Computed values

[LDA] AgIn in #6, (001) plane strained biaxially by -1.6%: electronic density of states near the Fermi level (within about 0.2 eV) = 0.290 states/eV per atom
[GFN1-xTB (tight binding)] GeSi₅ in #119, (110) plane strained biaxially by -1.5%: softest optical mode frequency at q = 0 (negative if unstable) = 93.16 cm⁻¹
[PBEsol] KAlTe2 in I4/mcm, +1% biaxial strain in the (001) plane: unit-cell edge length a = 8.590 angstrom, cell length c = 6.882 angstrom, ρ_calc = 4.202 g/cc, average nearest-neighbor distance = 2.851 angstrom, minimum first-shell coordination distance d_min of Al = 2.654 angstrom, maximum distance from Al to its first-shell neighbors = 2.654 angstrom
[WC] CaSn in #63, +1% strain applied along the [001] axis: electronic density of states near the Fermi level (within about 0.2 eV) = 0.488 states/eV per atom, E(ε) − E(0) = 0.693 meV/atom, uniaxial tensile stress (negative in compression) = 0.655 GPa
[PBEsol] W2MoSe9 in Cmmm: atomic volume = 31.8 Å³/atom
[r2SCAN] Ti₂AgCu in #99, under +1.12% shear between [001] and [100]: electronic density of states near the Fermi level (within about 0.2 eV) = 0.548 states/eV per atom, average band velocity magnitude at EF = 3.817 10⁵ m/s
[PBEsol] NiAgAl2 in R-3m: product of resistivity and electron mean free path along the c direction = 9.411 10⁻¹⁶ Ω m²
[PBE+D3(BJ)] ZrSSe in #186: atomic volume = 22.8 Å³/atom